Simulation summary

compound & symmetry & method & remark & net magnetization [μ_B/atom] \\
\hline
PaIr3 & Pm-3m & r²SCAN & - & 0.0 \\
Ca$_2$Ni$_3$O$_8$ & #12 & r²SCAN+U & - & 0.0 \\
Cr$_3$Sb$_5$O$_{16}$ & #15 & r²SCAN+U & - & 0.0 \\
Lu5Bi3S12 & P21/m & r²SCAN+rVV10 & - & 0.0 \\
La4V3SiO16 & P1 & r²SCAN+U & the magnetic order is undecided & 0.0 \\
NbGaSi & #43 & r²SCAN & - & 0.0 \\
Zr$_8$Sn$_2$N$_7$ & #164 & r²SCAN+rVV10 & - & 0.0 \\
Ca2Pd2Sb & P4/mbm & r²SCAN & - & 0.0 \\
orthorhombic-I HfO2 & Pbca & HSE & - & 0.0 \\
Nb$_2$Cr$_3$Si & #194 & r²SCAN & - & 0.0 \\
LaIrO$_5$ & #2 & r²SCAN & the magnetic order is undecided & 0.0 \\
Zn$_{14}$InGa$_3$O$_{20}$ & #6 & r²SCAN & - & 0.0 \\
YZrNi$_2$ & #11 & r²SCAN & - & 0.0 \\
NaHg$_2$InTe$_4$ & #121 & r²SCAN+rVV10 & - & 0.0 \\
Si$_2$C$_2$O & #166 & r²SCAN & - & 0.0 \\
Fe$_{13}$Al$_4$Si$_9$ & #83 & r²SCAN & the magnetic order is undecided & 0.0 \\
Sr2SnO4 & Pbam & HSE & - & 0.0 \\
LiY6Mg22 & R3m & r²SCAN & - & 0.0 \\
BaBe4SnO7 & P63mc & r²SCAN+rVV10 & - & 0.0 \\
InSiO$_2$(AsO$_4$) & #5 & HSE & - & 0.0 \\
MgSc$_4$Al$_6$O$_{16}$ & #5 & r²SCAN & - & 0.0 \\
KLaMg3Sb4O15 & P-3 & r²SCAN & - & 0.0 \\
Cu6Cd6Al5GeS18 & Pm & HSEsol & - & 0.0 \\
Ni$_5$Ga$_2$C & #65 & r²SCAN & the magnetic order is undecided & 0.0 \\